First-principles data

r2SCAN+rVV10 predicts that a freestanding (010)-oriented brookite (Pbca) TiO2 film 3 cation layers thick (hkl relative to a 9.2 Å × 5.4 Å × 5.1 Å cell, unpassivated) (remark: not checked against measurements) has a layer-averaged cation Bader charge (cation layer 1 from the surface, mean of top and bottom) of 2.26 e and a layer-averaged cation Bader charge (cation layer 2 from the surface, mean of top and bottom) of 2.32 e.
r2SCAN gives Ag at the Σ5 (001) twist boundary in body-centred cubic Mo (substituted for the most compressed Mo atom, one solute atom per 0.99 nm² of grain boundary) (remark: this method missed its lab check) a solute binding energy relative to a substitutional site in bulk Mo, negative if bound of -0.57 eV.
DD-PBE0 on HSE06 geometries predicts that a carbon interstitial defect paired with a carbon substitutional in diamond cubic Si (charge -1, spin 1/2, about C2v symmetry, nucleus: Si with 1 C at 1.85 Å and 3 Si at 2.34 to 2.43 Å, 2.77 Å from the atom with the most spin, mean of 2 alike) (remark: the isotropic part lacks core polarization) has an isotropic hyperfine interaction with the ²⁹Si nucleus of -120 MHz and a ²⁹Si anisotropic hyperfine parameter b (with A∥ = a + 2b) of -5.27 MHz.
transition-state theory on r2SCAN+rVV10 gives the reaction Hf-O + CH3OH → Hf-OCH3 + H-O of one molecule with one Hf-O bond in HfO2 (amorphous) (site: one bond selected for low TS energy, length: 2.4 Å, attacked Hf neighbours: 6 O, leaving O neighbours: 4 Hf, angles to the bond at O: 88°, 122°, 132°) (remark: not checked against measurements; a learned potential made the glass; other bonds change too; the attacked bond doesn't fully break; no tunnelling or back reaction) a common logarithm of the preexponential factor A in s⁻¹ (T = 25 °C, zero-point contribution included) of 14.4, a common logarithm of the preexponential factor A in s⁻¹ (T = 400 °C, zero-point contribution included) of 13.6 and a common logarithm of the preexponential factor A in s⁻¹ (T = 900 °C, zero-point contribution included) of 13.4.
r2SCAN+rVV10 gives tricarbonyl(cycloheptatriene)molybdenum adsorbed on amorphous Al2O3 with 7.2 OH per nm² (1.11 nm² cell) (remark: not checked against measurements; one patch of a glass that a learned potential made; the slab has a lower form) a molecular adsorption energy (negative if bound) of -1.17 eV.
r2SCAN+rVV10 predicts that polar o-ZrO2 co-doped on the cation sublattice with Gd (3.12%) and Ta (3.12%) (unstressed, one Zr30GdTaO64 SQS, uniform polarization inversion, polar → tetragonal → reversed polar) (remark: this method missed its lab check; real films switch at far lower fields) has an E_c,int from the path's maximum slope, forward direction of 10.1 MV/cm and an intrinsic coercive field from the maximum slope of the switching path, backward of 10.3 MV/cm.
r2SCAN+rVV10 gives SiH4 adsorbed on TiN(111), with a full layer of NH in the places of the next N (coverage 1.08 per nm², intact) (remark: an idealized termination) a smallest interatomic distance between non-bonded adsorbate Si and surface H atoms of 2.97 angstrom and a largest Si-H bond length change, adsorbed minus free molecule of 0.002 angstrom.
PBEsol ΔSCF on r2SCAN+rVV10 geometries predicts that a C atom (in C2H6N; bonded to 3 H and N; one of 2 alike) of the adsorbed product of the step Hf(NMe2)4 → Hf(NMe2)3* + NMe2* on p(2×2) asymmetric-dimer reconstruction of clean Ge(100) (θ = 0.78 nm⁻²) (remark: its lab check passed, but had no case like this; the product may have lower forms) has a C 1s core ionization energy (relative to the vacuum level of the surface with no adsorbate, calibrated using one experimental peak) of 289.94 eV.
r2SCAN + a Boltzmann size-effect model gives hcp Zn [P6_3/mmc] (single-crystalline, (10-10) top surface, I ∥ [-12-10], specularity parameter p = 0 at all surfaces) (remark: not checked against measurements) an electrical resistivity at T = 295 K for a square cross-section interconnect line with 5 nm width of 20.0 μΩ cm, an electrical resistivity at T = 295 K for a square cross-section interconnect line with 10 nm width of 13.8 μΩ cm and an electrical resistivity at T = 295 K for a square cross-section interconnect line with 20 nm width of 10.5 μΩ cm.
r2SCAN-D4//ωB97X-D3(BJ) predicts that the gas-phase ion-pair formation e⁻ + TaEtCl4 → TaCl4⁻ + C2H5⁺ + e⁻ (remark: not checked against measurements; a ground state's spin is unsure) has a thermochemical reaction threshold ΔE(0 K) of 8.70 eV.
scalar-relativistic LDA gives an isolated pair of neutral Ni and Sb atoms (lowest electronic state found, relative to the separate atoms) (remark: not checked against measurements) an interaction energy ΔE_int at 0.3 Å of 8836.1 eV, an interaction energy ΔE_int at 0.35 Å of 5939.9 eV, an interaction energy ΔE_int at 0.4 Å of 4149.3 eV, an interaction energy ΔE_int at 0.45 Å of 2980.8 eV, an interaction energy ΔE_int at 0.5 Å of 2127.5 eV and an interaction energy ΔE_int at 0.6 Å of 1131.8 eV.
ωB97M-V//ωB97X-D3(BJ) predicts that the gas-phase dissociation SbH2I → SbH2 + I (remark: not checked against measurements) has a ΔE_diss(0 K) of 2.00 eV.
LAK on r2SCAN geometries gives a Ga atom (bonded to 4 O at 1.83 to 1.91 Å) (the lower in coupling of 2 such) in a-InGaZnO4 obtained at a quenching rate of 270 K ps⁻¹ (pristine structure from quench run 7) (remark: such values missed their lab check; a learned potential made the glass) a NQCC C_Q for Ga-71 of 18.3 MHz.
HSE06-D3(BJ) on r2SCAN+rVV10 geometries predicts that a parallel bilayer of WS2 in AbA BcB stacking (at -2% biaxial strain, sites lettered from the bottom, anions in capitals) (remark: not checked against measurements) has an electrostatic potential offset between vacuum plateaus (top minus bottom) of -42.0 mV.
LDA gives perovskite BaTiO3 with 1 Ga for Ti and 1 F for O in 8 formula units (lowest arrangement found, stress-free, space group Cm, pseudocubic axes a ≤ b ≤ c) (remark: the same calculation in r2SCAN+rVV10 missed its lab check; the cell is polar, so this may be a frozen ferroelectric's response) a soft TO mode frequency for E ∥ a of 56 cm-1, a frequency of the soft mode polarized along b of 56 cm-1, a soft phonon frequency for polarization along c of 161 cm-1, an a-axis soft-mode contribution normalized to the a-axis ionic dielectric constant of 0.57, a soft-mode dielectric strength normalised to the sum over all polar phonons (E ∥ b) of 0.57 and a relative contribution of the soft mode to the lattice dielectric constant along c of 0.19.
PBE0-D3(BJ) gives gaseous GaMe2(NEt2) a molecular dipole of 0.01 D, a HOMO energy level of -5.97 eV, a computed HOMO–LUMO gap of 5.64 eV, an E_ZPE of 552.2 kJ mol⁻¹, a S°_298 of 470 J/(mol K) and a wavenumber of the strongest IR-active mode in the harmonic approximation of 3120 cm-1.
B3LYP-D4/C-PCM predicts that the eighth intermediate in the aqueous cleavage of the Si-N bond of Si(NH2)2F-NHSiH3 (a cluster model of silicon nitride) by water (helped by H2SO4) (3 further explicit waters, etchant at 1 mol/L, its parts already together, associative path; at this point: adduct) has a r(Si–N_leaving) of 1.955 angstrom.
harmonic transition-state theory on optB88-vdW//rev-vdW-DF2 gives the reaction W(OH)Cl4* + H* → WCl4* + H2O* on W(110) (remark: the same calculation in rev-vdW-DF2 missed its lab check on barriers; only an estimate, as no saddle converged) a log10 of the forward reaction rate per site in s⁻¹ at unit coverages and 200 °C of -0.4, a log10 of the forward reaction rate per site in s⁻¹ at unit coverages and 300 °C of 2.2, a log10 of the forward reaction rate per site in s⁻¹ at unit coverages and 400 °C of 4.1 and a log10 of the reverse rate constant in s⁻¹ at 300 °C, per site at unit coverages of 8.7.
LAK on r2SCAN geometries gives an O atom (bonded to 2 Ga and 2 Zn; 3.09 Å from the defect) at an O vacancy (charge 0; the missing O was bonded to 1 Ga and 3 Zn; nearest metals Zn at 1.3 Å, Zn at 1.6 Å, Zn at 1.8 Å, Ga at 2.3 Å and Zn at 3.3 Å) in amorphous Ga-Zn oxide (Ga:Zn = 1:5) (remark: such values missed their lab check; a learned potential made the glass) a C_Q(¹⁷O) of 3.11 MHz.
LAK on r2SCAN geometries gives an O atom (bonded to 4 In; 3.67 Å from the defect) at an O vacancy (charge +2; the missing O was bonded to 4 In; nearest metals In at 2.1 Å, In at 2.2 Å, In at 2.9 Å, In at 3.0 Å and In at 3.9 Å) in a-In2O3 (remark: such values missed their lab check; a learned potential made the glass) a C_Q(¹⁷O) of 3.29 MHz.
LAK on r2SCAN geometries gives a Ga atom (bonded to 5 O; 3.55 Å from the defect) at interstitial H (charge -1; as a hydroxyl; nearest metals Zn at 2.4 Å, Zn at 2.5 Å, Zn at 2.6 Å, Zn at 2.8 Å and Ga at 2.8 Å) in amorphous Ga-Zn oxide (Ga:Zn = 2:1) (remark: such values missed their lab check; a learned potential made the glass; metals trap two of the electrons, and in HSE06 such forms are almost never as stable as charge +1; includes a lasting rearrangement of the glass) a NQCC C_Q for Ga-71 of -16.8 MHz.
PBEsol predicts that the band of the O-H stretch of hydrogen-bonded OH bonded to Si (the higher in wavenumber of 2 such; one mode per cell) at the reacting site before the step O-H* + O-SiCl3* → (O)2SiCl2* + HCl (earlier: SiCl4 binds at O-H and loses Cl as HCl) on amorphous SiO2 slab bearing 4.1 OH per square nanometer of surface (in-plane cell area of 1.5 nm²) (remark: not checked against measurements; one small patch, and a learned potential made the glass; rough, from few k-points) has an infrared band strength per cell, summed over the two in-plane axes of 470 km/mol.
optB88-vdW//rev-vdW-DF2 predicts that the reaction Ru(C6H6)(chd)* + O* → Ru(cyclo[CCHCHCHCHCH])(chd)* + OH* on Ru(0001) (chd: 1,3-cyclohexadiene) (remark: this method puts whole depositions too far uphill) has a reaction energy relative to isolated adsorbed species, without coadsorbate interactions of -1.73 eV.
ωB97M-V/SMD//B3LYP-D4 with no outer waters predicts that aqueous [Si(C6H5O7)(OH)3]²⁻ (trigonal bipyramidal, singlet, ligand bound by 1 alcohol O and 1 carboxyl O, protonated at carboxyl O; ligand, in any protonation state: citrate) has a highest occupied molecular orbital (HOMO) energy of -9.614 eV, a lowest virtual orbital energy ε_L (possibly a diffuse state) of 0.829 eV, a solvation free energy (continuum model) of -754.5 kJ mol⁻¹ and a total dipole moment (COM origin) of 12.08 D.